B1 Co4 P3 [Pm] / r2SCAN meta-GGA / bulk modulus: 226 GPa
Mg1 Sn3 [Pm-3m] / r2SCAN meta-GGA / unscreened plasma energy of free electrons: 7.52 eV / lowest plasmon: 13.15 eV / plasmonic quality −ε1/ε2 at 633 nm: 2.6 / sunlight absorbed by an opaque piece: 13 % / daylight through a 10 nm film: 16 % / mean interband ε2 from 800 to 2500 nm: 100